DFT results

Q: What does r2SCAN+rVV10 and r2SCAN give for As$_2$Te$_2$S (space group R$\bar{3}$m)?
A: The electron Frohlich coupling is 0.254, the electron polaron binding is 5.7 meV, the electron polaron mass is 0.11 m_e and the mean longitudinal polar phonon is 23 meV.